DFT results

Nb6WRh in Pm-3 / DFT (r2SCAN) / reflectivity for light of wavelength 450 nm: 63 % / reflectivity for light of wavelength 550 nm: 66 % / reflectivity for light of wavelength 633 nm: 67 % / reflectivity for light of wavelength 650 nm: 67 %
CaRh2Ge2 (calcium rhodium germanide) in I4/mmm / DFT (r2SCAN) / reflectivity for light of wavelength 450 nm: 40 % / reflectivity for light of wavelength 550 nm: 45 % / reflectivity for light of wavelength 633 nm: 51 % / reflectivity for light of wavelength 650 nm: 51 %
Ba3PdPt intermetallic in C2/m / DFT (r2SCAN) / reflectivity for light of wavelength 450 nm: 34 % / reflectivity for light of wavelength 550 nm: 37 % / reflectivity for light of wavelength 633 nm: 37 % / reflectivity for light of wavelength 650 nm: 38 %
CaPd4As2 (calcium palladium arsenide) in Cmmm / DFT (r2SCAN) / reflectivity for light of wavelength 450 nm: 44 % / reflectivity for light of wavelength 550 nm: 49 % / reflectivity for light of wavelength 633 nm: 54 % / reflectivity for light of wavelength 650 nm: 54 %
YHfIn6 intermetallic in P4/mmm / DFT (r2SCAN) / reflectivity for light of wavelength 450 nm: 62 % / reflectivity for light of wavelength 550 nm: 66 % / reflectivity for light of wavelength 633 nm: 65 % / reflectivity for light of wavelength 650 nm: 65 %
CeSbN in P4/nmm / DFT (r2SCAN) / reflectivity for light of wavelength 450 nm: 44 % / reflectivity for light of wavelength 550 nm: 54 % / reflectivity for light of wavelength 633 nm: 50 % / reflectivity for light of wavelength 650 nm: 49 %
TaIrAu in Imm2 / DFT (r2SCAN) / reflectivity for light of wavelength 450 nm: 56 % / reflectivity for light of wavelength 550 nm: 51 % / reflectivity for light of wavelength 633 nm: 48 % / reflectivity for light of wavelength 650 nm: 47 %
CaAl6 intermetallic in P4/nbm / DFT (r2SCAN) / reflectivity for light of wavelength 450 nm: 75 % / reflectivity for light of wavelength 550 nm: 68 % / reflectivity for light of wavelength 633 nm: 64 % / reflectivity for light of wavelength 650 nm: 64 %
MnRhZnGa intermetallic in F-43m / DFT (r2SCAN) / reflectivity for light of wavelength 450 nm: 36 % / reflectivity for light of wavelength 550 nm: 43 % / reflectivity for light of wavelength 633 nm: 44 % / reflectivity for light of wavelength 650 nm: 44 %
CoNi2Sb6 in P-31m / DFT (r2SCAN) / reflectivity for light of wavelength 450 nm: 67 % / reflectivity for light of wavelength 550 nm: 67 % / reflectivity for light of wavelength 633 nm: 66 % / reflectivity for light of wavelength 650 nm: 66 %
Fe2NiIr intermetallic in I4/mmm / DFT (r2SCAN) / reflectivity for light of wavelength 450 nm: 68 % / reflectivity for light of wavelength 550 nm: 67 % / reflectivity for light of wavelength 633 nm: 67 % / reflectivity for light of wavelength 650 nm: 66 %
LaAuSbS in R-3m / r²SCAN+rVV10 / reflectivity for light of wavelength 450 nm: 40 % / reflectivity for light of wavelength 550 nm: 38 % / reflectivity for light of wavelength 633 nm: 35 % / reflectivity for light of wavelength 650 nm: 34 %
YMn2P2 in I4/mmm / DFT (r2SCAN) / reflectivity for light of wavelength 450 nm: 46 % / reflectivity for light of wavelength 550 nm: 47 % / reflectivity for light of wavelength 633 nm: 48 % / reflectivity for light of wavelength 650 nm: 49 %
TaNbSi (tantalum niobium silicide) in Fmmm / DFT (r2SCAN) / reflectivity for light of wavelength 450 nm: 53 % / reflectivity for light of wavelength 550 nm: 54 % / reflectivity for light of wavelength 633 nm: 53 % / reflectivity for light of wavelength 650 nm: 53 %
Ti2VZn intermetallic in P4/mmm / DFT (r2SCAN) / reflectivity for light of wavelength 450 nm: 50 % / reflectivity for light of wavelength 550 nm: 48 % / reflectivity for light of wavelength 633 nm: 51 % / reflectivity for light of wavelength 650 nm: 52 %
Ag5Zn intermetallic in R-3c / DFT (r2SCAN) / reflectivity for light of wavelength 450 nm: 83 % / reflectivity for light of wavelength 550 nm: 91 % / reflectivity for light of wavelength 633 nm: 92 % / reflectivity for light of wavelength 650 nm: 92 %